Computed values

| Compound | Symmetry | System | Method | Result |
|---|---|---|---|---|
| Ca3Zr2O7 | Cmcm, no. 63 | (511) facet, top layer 5 O, then 2 O | r²SCAN | energy of occupied surface states above the valence band maximum 0.92 eV; direction-averaged surface stress (tensile positive) 0.6 N/m |
| BaNiF6 | R-3m | - | r²SCAN | first-neighbor distance r(Ni–F) 1.78 angstrom; first-neighbor distance r(Ba–F) 2.80 angstrom |